Simulation summary

Q: What does PBEsol give for ordered SnS1.5Te0.5 (space group No. 46) (remark: doubtful: it includes the strain energy of another functional's geometry)?
A: The energy of formation is -0.3 eV/atom.

Task: estimate the PBE+D3(BJ) result for B5GaN4P2 (space group No. 8) (at 1 GPa).
Answer: lattice constant a 14.68 Å, lattice constant b 2.803 Å, lattice constant c 8.763 Å, density 2.825 g/cm³, mean distance to the nearest neighbour 1.569 Å and shortest distance from Ga to its first shell of neighbours 1.819 Å